| compound | space group | case | theory | remark | result |
|---|---|---|---|---|---|
| reaction Ru(Me-amd)2(CO)2* → Ru(Me-amd)2(CO)* + CO* on Al-terminated RuAl(100) precovered with 22.3 Ru per nm² | - | 1.61 nm² cell, Me-amd: N,N'-dimethylacetamidinate | r²SCAN+rVV10//rev-vdW-DF2 | the same calculation in rev-vdW-DF2 missed its lab check on clean surfaces' barriers; may include the slab's own magnetism; the program warned about an electronic state; the search may have missed a lower arrangement of the layer | TS energy vs. gas-phase reactant -6.69 eV |
| polar Pca2₁ HfO2 with cation-site fractions of 6.25% Sc and 6.25% V | - | zero stress, single Hf28Sc2V2O64 SQS, single domain, axis 1 ∥ long axis, axis 3 ∥ P (fluorite reference) | PBEsol | not checked against measurements; uncertain, as one strain is very soft | 33 component of the piezoelectric strain tensor d -2.1 pm/V; 31 component of the piezoelectric strain tensor d -8.0 pm/V; 32 component of the piezoelectric strain tensor d -2.6 pm/V; 15 component of the piezoelectric strain tensor d 6.6 pm/V; 24 component of the piezoelectric strain tensor d 7.0 pm/V |
| low quartz (silica) | - | substitutional technetium on the silicon site (Tc(Si)), total spin moment of 2 μB in the +1 charge state and 1 μB in the 0 charge state | r2SCAN | the spin is unsure; such barriers missed their lab check, and real ones can be far lower | electron capture barrier from Marcus theory (initial charge state +1) 1.45 eV; classical barrier to hole trapping by the defect in charge state 0, from configuration-coordinate curves 0.83 eV; Marcus hole-capture barrier, q = 0 0.57 eV |
| Si(100)-2×1 with the dangling bond of every dimer atom saturated by one Cl | - | etch step FNO(g) → F (held as an anion, near the surface but with no covalent bond to it) + NO (near the surface, with no covalent bond to it), with none of the surface's bonds parted, where the NO is held as a cation (the first reaction of FNO near the Si-Si back bond of (*Si)2(*SiCl)SiCl), 1.18 nm² supercell | rev-vdW-DF2//r²SCAN+rVV10 | r2SCAN+rVV10 missed its lab check on barriers; a lower path may exist; another bond may react more easily; the saddle may be that of another motion | E(TS) − E(adsorbed reactants) 0.04 eV; energy of the transition state with respect to the infinitely separated reactants -0.13 eV; Ea,rev 0.10 eV; ΔE‡_overall (maximum of Ej − Ei with state j after state i) 0.04 eV |
| polar Pca2₁ Hf0.5Zr0.5O2 containing Li on 6.25% of cation sites together with compensating O-site vacancies on 4.69% of O sites | - | zero stress, single Hf15Zr15Li2O61 SQS, single domain, axis 1 ∥ long axis, axis 3 ∥ P (fluorite reference) | r2SCAN | not checked against measurements; the polar phase is strongly distorted | e31 0.79 C/m²; e32 -1.20 C/m²; e15 0.17 C/m²; e24 0.85 C/m² |
| amorphous indium-gallium oxide (1:2 In:Ga) | - | Ga atom (with a share of the trapped electrons; neighbours O at 1.87, 1.97 and 2.11 Å; nearest metal In at 2.64 Å; 1.78 Å from the defect) at an O vacancy (charge 0; the missing O was bonded to 2 In and 1 Ga; nearest metals In at 1.6 Å, Ga at 1.8 Å, In at 2.7 Å, Ga at 3.0 Å and Ga at 3.3 Å) | LAK on r²SCAN geometries | such values missed their lab check; a learned potential made the glass | C_Q (e²qQ/h) of ⁷¹Ga -36.7 MHz; ηQ 0.35 |
| shorted capacitor of (0001)-oriented wurtzite-type GaN with (001)-oriented, MoO2-terminated SrMoO3 electrodes | - | 8 cation planes thick, cubic perovskite SrMoO3 strained to fit the film, abrupt single-domain model, at the interface that the polarization points away from | r²SCAN+rVV10 | not checked against measurements | interplanar distance from the film's interfacial cation layer to the nearest electrode plane 2.78 Å; electrode rumpling (first atomic layer) 0.57 Å; areal Bader charge density of the nearer half of the electrode 2.52 e/nm²; mean N Bader charge (outermost N sites of the film) -1.47 e; Δz_max of the film's N beyond its outermost cations 0.75 Å |
| gaseous BMe(NMe2)2 | - | name: bis(dimethylamino)(methyl)borane | binary-encounter-Bethe (BEB) theory on G0W0 levels//ωB97X-D3(BJ) | not checked against measurements | Maxwellian electron-impact ionization rate coefficient at Te = 2 eV 6.8e-16 m³/s; Maxwellian electron-impact ionization rate coefficient at Te = 3 eV 4.8e-15 m³/s; Maxwellian electron-impact ionization rate coefficient at Te = 5 eV 3e-14 m³/s; Maxwellian electron-impact ionization rate coefficient at Te = 10 eV 1.5e-13 m³/s |
| B1 magnesium oxide | - | substitutional cadmium on the magnesium site (Cd(Mg)), charge +1, spin 1/2, about D2h symmetry | r²SCAN on HSE06 geometries | - | net spin magnetization summed over all Cd sites 0.12 electrons; net spin magnetization summed over all Mg sites -0.01 electrons; net spin magnetization summed over all O sites 0.89 electrons |
| amorphous In-Ga-Zn oxide (In:Ga:Zn = 4:1:1) | - | In atom (bonded to 5 O; 3.59 Å from the defect) at an O vacancy with one H 2.9 Å away (charge -1; as H on metal; the missing O was bonded to 3 In and 1 Zn; the metals nearest to the vacant site are In at 1.9 Å, In at 2.1 Å, Zn at 2.2 Å, In at 2.2 Å and In at 3.6 Å) | LAK on r²SCAN geometries | such values missed their lab check, which had only other elements; a learned potential made the glass; it may ionize in a larger cell; metals trap two of the electrons, and in HSE06 such forms are almost never as stable as charge +1 | quadrupole coupling constant C_Q of ¹¹⁵In 87 MHz |
| Si–O bond cleavage in Si(OH)F2-OSi(OH)3 (SiO2 cluster model) by HF with HCl in aqueous solution | - | 3 extra explicit H2O, [preassociated etchant] = 1 M, associative mechanism | LC-ωPBE-D3(BJ)/SMD//B3LYP-D4 | this method missed its lab check; the change with temperature is unreliable | per-bond log10 TST rate (rate in s⁻¹) for 1 M preassociated etchant at T = 80 °C 5.2 |
| MgZnO2 (Pmc21) with Hf on 12.5% of the Zn sites (2.6×10²¹ cm⁻³) | - | ordered alloy, periodic array of neutral dopants, at the undoped r2SCAN lattice, no spin-orbit coupling | LAK on r²SCAN geometries | not checked against measurements; the host is distorted throughout the cell; one dopant per cell can't show mixed charge states | number of free carriers per dopant atom in the host bands 0.00 |
| hydroxylated (1-102) face of α-Al2O3 with 4.1 singly coordinated and 4.1 multiply coordinated OH groups per nm² | - | band of the O-H stretch of hydrogen-bonded OH bonded to three Al (the lower in wavenumber of 2 such; one mode per cell) at the reacting site after the step O-H* + HfCl4 → O-HfCl3* + HCl, 1.2 nm² supercell | PBEsol | the product may have lower forms | mean internuclear distance r of the bonds taking part in the stretch 1.075 Å |
| HfSiO4 | I41/amd | Co on Hf's site, net spin 3 μB at charge -2 and 2 μB at charge -3 | HSE06 | from an extrapolated curve; such values missed their lab check | ΔE_rel at q = -3, initial geometry q = -2 1.05 eV; HR factor, q = -3, starting at the q = -2 geometry 30 |
| unsupported (110) slab of rutile SnO2 (space group P42/mnm) containing 4 cation layers | - | (2×1) surface cell of 43 Å², 4 HF adsorbed per side | r²SCAN+rVV10 | not checked against measurements; some molecules are loosely bound and turn easily; sensitive to the arrangement of H | magnitude of the vacuum-level step across the film 0.00 eV; ionisation energy change ΔIE from the bare film (bulk band-edge reference, two-face average) 0.57 eV |
| ordered Hf0.5Zr0.5O2 | Pc, No. 7 | vacancy–vacancy complex (V(O)–V(O)), first O site with 2 Hf and 2 Zr neighbours (average 2.19 Å), second O site with 2 Hf and 2 Zr neighbours (average 2.19 Å), total moment 1 μB in the +1 charge state and 0 μB in the 0 state, +1 state in a metastable structure | HISS + one-dimensional multiphonon theory with HSE06 coupling | other routes probably dominate; such values missed their lab check badly, and real capture can be far faster | electron capture cross section by direct multiphonon emission at room temperature for the defect in charge state +1 2e-17 cm² |
| initially bare 4H-SiC(11-20), after adsorbing 7.5 Br per nm² | - | 1.07 nm² cell | r²SCAN+rVV10 | - | Q_Bader (mean, before modification) of surface Si that ends up bonded to 1 added Br 2.75 e; final-state mean Bader charge of surface silicon bonded to 1 added Br 2.89 e; average initial length of the Si–C back bonds left unbroken by the modification, for surface Si atoms that bond to 1 added Br 1.792 Å; avg. Si-C back bond length, modified surface, intact bonds, surface Si with 1 added Br 1.849 Å |
| SiH2I on Co/Si-terminated CoSi(100) + 0.6 iPr-dad/nm² precoverage | - | 1.56 nm² cell, iPr-dad: 1,4-diisopropyl-1,4-diazabutadiene | RPBE//rev-vdW-DF2 | the same calculation in rev-vdW-DF2 missed its lab check on clean surfaces | formation energy relative to SiH4(g), HI(g) and H2(g) -1.70 eV |
| HfO2 on InGaZn4O7 (both amorphous) | - | Ga atom (bonded to 3 O at 1.81 to 1.84 Å and 1 N at 1.91 Å; bonded to the added N; 4.9 Å into the amorphous InGaZn4O7 from the interface) at N on O's site with added H (charge 0; 6.8 Å into the amorphous InGaZn4O7 from the interface) in a stack | r²SCAN ΔSCF on HSE06 geometries | atoms' shifts narrowly missed their lab check; one small model of the interface | defect-induced shift in the Ga 2p binding energy of the same atom -0.11 eV |
| indium interstitial in amorphous In2O3 | - | charge q = +3, average of all cells | r2SCAN | not checked against measurements; a learned potential made the glass; may be too low, as a lower state was found | energy barrier to migrate 10 Å from the most stable site 1.98 eV |
| Si44O66 model of amorphous SiOₓ with x = 1.5 | - | one HF molecule | rev-vdW-DF2 on r²SCAN+rVV10 geometries | not checked against measurements; the glass is a bond-switching model | binding energy at the deepest site in the host (free gas as zero, negative if bound, median across 5 cells) -0.49 eV |
| amorphous gallium-zinc oxide (2:1 Ga:Zn) | - | Zn atom (bonded to 4 O; 2.79 Å from the defect) at interstitial H (charge -1; as H on metal; nearest metals Zn at 1.6 Å, Zn at 1.7 Å, Zn at 2.8 Å, Ga at 3.0 Å and Zn at 3.1 Å) | r2SCAN | such values missed their lab check; a learned potential made the glass; usually not the lowest form at this charge | electric quadrupole interaction constant C_Q(⁶⁷Zn) 19.4 MHz; ηQ 0.69 |
| antipolar o-ZrO2 (Pbca) with 3.12% of cation sites occupied by Al and 3.12% by V | - | zero pressure, one Zr30AlVO64 SQS | HSE06 on r²SCAN+rVV10 geometries | not checked against measurements | energy relative to the polar orthorhombic Pca2_1 phase 15.8 meV per formula unit |
| hydroxylated (111)-oriented slab of bixbyite Y2O3 with 3.1 bridged OH groups per nm² | - | C atom (in C2F3O2; bonded to 3 F and C) of the adsorbed product of the step OH* + CF3COOH → O2CCF3* + H2O, adsorbate coverage of 0.52 per nm² | PBEsol ΔSCF on r²SCAN+rVV10 geometries | its lab check passed, but had no case like this; the product may have lower forms; less sure, as electrons probably drifted into a level that the hole pulls down | binding energy Eb of the carbon 1s level with respect to the vacuum level of the surface without adsorbates (calibrated to one measured line) 296.85 eV |